silicon carbodiimide nitride in Aea2, In_C center; DD-RSH-CAM (remark: a lower state may be missing; the carriers may be the host's own; a charge may not be stable; a further charge may be stable; this method missed its lab check); lowest thermodynamically stable charge state -5 e